Simulation summary

Crystal; System; Functional; Remark; Result
α-cristobalite SiO2(101) with 4.9 single silanols per nm²; "band of the O-H stretch of hydrogen-bonded OH bonded to Si (the lower in wavenumber of 2 such; one mode per cell) at the reacting site after the step O-H* + SiMe3(NEt2) → O-SiMe2(NEt2)* + CH4, 1.6 nm² cell"; r²SCAN+rVV10; the product may have lower forms; "avg. bond length (stretching bonds) 1.031 Å; k∥ (Cartesian, interatomic, along the bond) 23.3 eV/Å²; H···N hydrogen bond distance 1.62 Å"
hydroxyl-covered monoclinic HfO2(001) with 7.6 bridged OH groups per nm²; "band of the O-H stretch of OH bonded to three Hf (one mode per cell) at the reacting site before the step O-H* + O-HfCl3* → (O)2HfCl2* + HCl (earlier: HfCl4 binds at O-H and loses Cl as HCl; one surface proton had also moved), 1.1 nm² cell"; rev-vdW-DF2; -; avg. bond length (stretching bonds) 0.978 Å
β-Si3N4(0001) with NH2 and NH coverages of 6.0 and 6.0 nm⁻²; "band of the antisymmetric N-H stretch of weakly hydrogen-bonded NH2 bonded to Hf and Si (the higher in wavenumber of 2 such; one mode per cell) at the reacting site before the step N-HfCl(NH2)2* + NH3 → N-Hf(NH2)3* + HCl (earlier: HfCl4 binds at N-H and loses Cl as HCl, then NH3 replaces the grafted group's Cl with NH2, releasing HCl (twice)), 1.5 nm² cell"; PBEsol; -; avg. bond length (stretching bonds) 1.022 Å
a-InGaZnO4 with 6.9 surface OH sites per nm²; "band of the Si-H stretch of SiH3 bonded to O (the 2nd highest in wavenumber of 3 such; one mode per cell) at the reacting site before the step O-H* + O-SiH3* → (O)2SiH2* + H2 (earlier: SiH3(NiPr2) binds at O-H and loses NiPr2 as HNiPr2), 1.2 nm² cell"; rev-vdW-DF2; one small patch, and a learned potential made the glass; avg. bond length (stretching bonds) 1.502 Å
clean (0001) surface of ruthenium; "band of the Ru-Ti stretch of Ti bonded to three Cl and Ru (mixed with the Ti-Cl stretch of Cl bonded to two Ru and Ti; one mode per cell) at the reacting site after the step TiCl4 → TiCl3* + Cl*, 1.0 nm² cell"; PBEsol; the product may have lower forms; avg. bond length (stretching bonds) 2.184 Å
Si(111) slab bearing a single chemisorbed OH on every top-layer atom; band of the antisymmetric C-H stretch of CH3 bonded to Si (6 modes per cell) at the reacting site after the step O-H* + SiMe3(NMe2) → O-SiMe3* + HNMe2, 1.2 nm² cell; PBEsol; "an idealized termination; the product may have lower forms"; avg. bond length (stretching bonds) 1.104 Å